DFT results

TiNb₃Sn₂B₂ (P3m1); r2SCAN; ε_2^inter(0.5 eV): 33; ε_2^inter(0.75 eV): 33; ε_2^inter(1 eV): 29; ε_2^inter(1.25 eV): 23; ε_2^inter(1.5 eV): 18; ε_2^inter(2 eV): 16
BaLa₂MgRu (P4/mmm); r2SCAN; ε_2^inter(0.5 eV): 54; ε_2^inter(0.75 eV): 38; ε_2^inter(1 eV): 31; ε_2^inter(1.25 eV): 25; ε_2^inter(1.5 eV): 21; ε_2^inter(2 eV): 15
HfTi₃Rh₂ (P4mm); r2SCAN; ε_2^inter(0.5 eV): 58; ε_2^inter(0.75 eV): 66; ε_2^inter(1 eV): 38; ε_2^inter(1.25 eV): 33; ε_2^inter(1.5 eV): 28; ε_2^inter(2 eV): 33
Au₄Zn₂Sn₃ (C2/m); r2SCAN; ε_2^inter(3 eV): 10; ε_2^inter(5 eV): 4.1